Computed values

Formula & Space group & Case & Theory & Remark & Result \\
\hline
vanadium aluminum carbide & P63/mmc & migration of the Mn interstitial & optB86b-vdW on r²SCAN geometries & - & μ(Mn) at the transition state 1.92 μ_B \\
bixbyite In2O3 & Ia-3 & Zr on In's site next to interstitial O, in its lowest form at each charge & r2SCAN meta-GGA & the pair may not be bound; not checked against measurements & relaxation volume ΔV_rel of the +2 charge state, Fermi energy at the valence band edge 9.7 Å3; relaxation volume of the defect with charge +2, electron chemical potential at the CBM 20.5 Å3 \\
gas-phase ligand exchange Pt(CH3)2(1,5-cyclooctadiene) + SiH(CH3)3 → PtH(CH3)(1,5-cyclooctadiene) + Si(CH3)4 & - & cod: 1,5-cyclooctadiene & transition-state theory with Eckart tunneling on r²SCAN-D4//ωB97X-D3(BJ) & not checked against measurements; part of the path wasn't followed, so the barrier may be higher & decadic logarithm of the reaction rate constant in cm³ per molecule per second at 100 °C in the high-pressure limit -28.8; decadic logarithm of the reaction rate constant in cm³ per molecule per second at 200 °C in the high-pressure limit -26.1; decadic logarithm of the reaction rate constant in cm³ per molecule per second at 300 °C in the high-pressure limit -24.3; decadic logarithm of the reaction rate constant in cm³ per molecule per second at 400 °C in the high-pressure limit -23.1 \\
periclase (magnesium oxide) & - & Cu-for-Mg substitution (Cu_Mg), net spin 2 μB at charge +1 and 1 μB at charge 0 & HISS & such values missed their lab check & emission FWHM at 0 K for electron capture in charge state +1 0.75 eV \\
perovskite BaZrO3 with 1 Y for Zr and 1 Nb for Zr in 8 formula units & - & lowest arrangement found, stress-free, space group P4/m, pseudocubic axes a ≤ b ≤ c & DFT (PBEsol) & the same calculation in r2SCAN+rVV10 missed its lab check & soft-mode wavenumber along a 60 cm-1; wavenumber of the soft transverse optical phonon polarised along b 60 cm-1; c-axis soft-mode frequency 118 cm-1; proportion of the ionic dielectric response along a arising from the soft phonon 0.77; soft-mode fraction of the ionic dielectric tensor component ε_ion,bb 0.77; soft-mode fraction of the ionic dielectric tensor component ε_ion,cc 0.41 \\
gaseous Hf(OH) & - & name: hydroxohafnium & G0W0@ωB97X-D3(BJ)//ωB97X-D3(BJ) & not checked against measurements & negative of the energy of occupied level 1 relative to vacuum, counted from the highest, degenerate levels grouped 6.2 eV; negative of the energy of occupied level 2 relative to vacuum, counted from the highest, degenerate levels grouped 6.6 eV; negative of the energy of occupied level 3 relative to vacuum, counted from the highest, degenerate levels grouped 7.2 eV; negative of the energy of occupied level 4 relative to vacuum, counted from the highest, degenerate levels grouped 12.5 eV; negative of the energy of occupied level 5 relative to vacuum, counted from the highest, degenerate levels grouped 17.4 eV; negative of the energy of occupied level 6 relative to vacuum, counted from the highest, degenerate levels grouped 30.4 eV \\
Si(CH3)2(N(C(CH3)(NCH(CH3)2))(CH(CH3)2)) adsorbed on Co(0001) & - & - & r²SCAN+rVV10//rev-vdW-DF2 & the same calculation in rev-vdW-DF2 missed its lab check & formation energy with CH4(g), NH3(g), SiH4(g) and H2(g) as reference species 5.84 eV \\
reaction Mo((CH3)3CN)2(N(CH3)2)2* → Mo(CH3C(CH2)(CH3)N)((CH3)3CN)(N(CH3)2)2* + H* on Si-terminated tetragonal MoSi2(112) precovered with 19.4 Mo per nm² & - & 1.65 nm² cell & harmonic transition-state theory on rev-vdW-DF2 & this method missed its lab check on clean surfaces' barriers; an adsorbed state may be short-lived; may be too fast, as any rise to the separated fragments isn't counted & log10(kf/s⁻¹) at 200 °C 8.4; log10(kf/s⁻¹) at 300 °C 9.2; log10(kf/s⁻¹) at 400 °C 9.9 \\
θ-Al2O3 & C2/m & In migration by the interstitial mechanism, path: the lowest for long-range travel along one line, charge +1 & r2SCAN meta-GGA & a rival form or path lies close; not checked against measurements & volume of migration, defined as +∂Em/∂p -5.6 Å3; biaxial strain sensitivity of the activation energy for migration, (001) plane, tension positive 6 meV/%; strain coefficient of the migration energy under uniaxial tension along [100] 21 meV/% \\
amorphous Ga-Zn-O with Ga:Zn = 1:5 & - & O atom (neighbours Ga at 1.92 Å (which has 4 O), Zn at 1.93 Å (4 O), Zn at 2.10 Å (4 O), Zn at 2.13 Å (4 O)), defect-free, quenched sample 5 & HSE06 ΔSCF on r²SCAN geometries & not checked against measurements; a learned potential made the glass & XPS chemical shift ΔEb of the O 1s level relative to its mean in the defect-free film 0.15 eV \\
ordered Hf0.5Zr0.5O2 & Pc & complex formed by a Ga-for-Hf substitution and a Ta-for-Hf substitution (Ga_Hf–Ta_Hf), polar orthorhombic phase, Hf and Zr in alternate (001) planes, charge -1, spin 1/2, about C1 symmetry, nucleus: O with 1 Ta at 2.11 Å, 2 Zr at 2.13 to 2.26 Å and 1 Hf at 2.27 Å, 2.11 Å from the atom with the most spin & r²SCAN on HSE06 geometries & - & CQ(¹⁷O) 0.89 MHz; Voronoi spin population of the atom 0.039 electrons \\
W/N co-substituted anatase TiO2 with 1 W on the Ti sublattice and 2 N on the O sublattice per 16 f.u. & - & lowest arrangement found, stress-free, space group Pm, the ideal anatase cell's axes a ≤ b & DFT-LDA & the same calculation in PBEsol on the r2SCAN+rVV10 structure missed its lab check & optical relative permittivity parallel to a 7.01; ε∞ (E ∥ b) 7.35; optical dielectric constant along the c axis 6.49 \\
zinc-blende gallium arsenide & - & Ag-for-Ga substitution (Ag_Ga), charge -1, spin 1/2, about C1 symmetry, nucleus: As with 3 Ga at 2.42 to 2.44 Å and 1 Ag at 2.55 Å, with the most spin & HSE06 hybrid DFT & sensitive to the k-mesh; the isotropic part lacks core polarization; in a test radical the isotropic part was over 25% off the all-electron value & ⁷⁵As isotropic hyperfine coupling constant a_iso 150 MHz; axial component T of the As-75 hyperfine tensor (A∥ = a_iso + 2T) 109 MHz \\
Ni(CH2CCH2)* on SiCl-precovered Ni-terminated δ-Ni2Si(100) (cell axes ordered b < a < c, 8.6 SiCl per nm²) & - & 1.05 nm² cell & optB88-vdW//rev-vdW-DF2 & the same calculation in rev-vdW-DF2 missed its lab check on clean surfaces; the layer has a lower arrangement that the search missed & formation energy (reference species: Ni(s), CH4(g), H2(g)) 5.29 eV \\
amorphous In-Zn-O with In:Zn = 2:1 & - & In atom (bonded to 6 O at 2.11 to 2.48 Å), defect-free, quenched sample 8 & HSE06 on r²SCAN geometries & such values missed their lab check, which had only other elements; a learned potential made the glass & C_Q(¹¹⁵In) 165 MHz \\
(001)-oriented anatase TiO2 after surface hydroxylation (4.7 × 10¹⁴ terminal OH groups/cm²) & - & surface Ti atom (bonded to 5 O, and to O of the adsorbate; 1.6 Å below the adsorbate-free surface's top heavy atom; one of 2 alike) beside reacted MeSO3H (split into CH3O3S (on Ti) and H (on O)), coverage 0.78 per nm² & r²SCAN+rVV10 & the real surface's full reconstruction is left out; other products may be lower & distance from Ti to its nearest bonded O neighbour 1.83 Å; Ti-O bond length (max) 1.98 Å; Ti–O bond length to the adsorbate 2.19 Å \\
the reaction cyclo[CH(SiI3)CHCHCHCH]* → cyclo[CH(SiI2)CHCHCHCH]* + I* on Ni/Si-terminated NiSi(010) (axes b < a < c) & - & - & harmonic transition-state theory on rev-vdW-DF2 & this method missed its lab check on barriers & log10(kf/s⁻¹) at 200 °C 9.0; log10(kf/s⁻¹) at 300 °C 9.7; log10(kf/s⁻¹) at 400 °C 10.1; log10 γ at 300 °C, γ = reaction probability per gas-surface collision 0.0 \\
IGZO & P2/m & complex formed by a F-for-O substitution and a Li-for-Zn substitution (F_O–Li_Zn), with its cations ordered, on the O site with 3 In + 1 Zn neighbours at a mean 2.12 Å, net spin 1 μB at charge +1 and 0 μB at charge 0, in a metastable form at charge +1 & DD-r²SCAN & - & (0/1+) defect level above the top of the valence band 0.83 eV; (0/1+) defect level below the bottom of the conduction band 3.25 eV \\
otherwise clean Ge(001)-2×1 & - & reaction CH2* → CH* + H* (decomposition of an adsorbed fragment; the group's H moves to a surface Ge atom that is bonded to its site) bridging neighbouring atoms of two dimers in one row (Ge and Ge), 2.56 nm² cell & transition-state theory on RPBE//r²SCAN+rVV10 & r2SCAN+rVV10 missed its lab check on barriers; the surface rearranged as it relaxed & decadic logarithm of the kinetic constant for passing over the barrier, k in s⁻¹, at 300 °C -9.3; decadic logarithm of the kinetic constant for passing over the barrier, k in s⁻¹, at 400 °C -5.9; decadic logarithm of the kinetic constant for passing over the barrier, k in s⁻¹, at 500 °C -3.4 \\
hydrogen-free silicon oxycarbide glass with 9 atomic percent carbon (simulated as Si42C10O64) & - & reaction Si-O + HBr → Si-Br + H-O of one molecule with one Si-O bond, at one 1.65 Å bond picked for a low transition state, with the attacked Si bonded to 3 O and 1 C, and the leaving O to 2 Si at an angle of 92° to the bond & r²SCAN on r²SCAN+rVV10 geometries & the same calculation in r2SCAN+rVV10 missed its lab check on reaction energies; the glass is a bond-switching model & energy change on reaction, starting from the free gas and the gas-free glass (negative when favoured) 0.00 eV \\
substitutional Pb on the Sn site in freestanding 1T-SnSe2 monolayer & - & - & HSE06 hybrid DFT & not checked against measurements & neutral formation energy from fcc Pb and α-Sn 1.15 eV \\
amorphous In-Ga-O with In:Ga = 1:2 & - & O atom (bonded to 1 In and 2 Ga; 2.96 Å from the defect) at an O vacancy (charge +2; the missing O was bonded to 1 In and 2 Ga; nearest metals Ga at 2.0 Å, Ga at 2.1 Å, In at 2.2 Å, Ga at 3.3 Å and Ga at 3.5 Å) & r2SCAN meta-GGA & such values missed their lab check; a learned potential made the glass & ¹⁷O QCC (C_Q) 5.33 MHz; quadrupolar asymmetry parameter ηQ 0.27 \\
cubic yttrium oxide & Ia-3 & Sb-for-Y substitution (Sb_Y), charge +1, spin 1/2, on the Y site with 6 O at a mean 2.28 Å, about C3 symmetry, nucleus: Y with 6 O at 2.23 to 2.40 Å, 3.52 Å from the atom with the most spin, mean of 3 alike & HSE06 hybrid DFT & this charge is never the stable one; the isotropic part lacks core polarization & A_iso(⁸⁹Y) -1.89 MHz; anisotropic ⁸⁹Y hyperfine parameter b (A∥ = a + 2b) -0.16 MHz \\
monoclinic gallium oxide & - & complex formed by a C-for-O substitution and a Mg-for-Ga substitution (C_O–Mg_Ga), charge 0, spin 1/2, on the O site with 3 Ga at a mean 1.91 Å and the Ga site with 6 O at a mean 2.00 Å, about C1 symmetry, nucleus: Ga with 3 O at 1.83 to 1.89 Å and 1 C at 1.93 Å, 1.93 Å from the atom with the most spin & HSE06 hybrid DFT & the isotropic part lacks core polarization & ⁶⁹Ga A-tensor eigenvalue of least magnitude -81.1 MHz; gallium-69 hyperfine parameter along the principal axis of second-strongest coupling -107 MHz; largest-magnitude principal value of the ⁶⁹Ga hyperfine tensor -113 MHz \\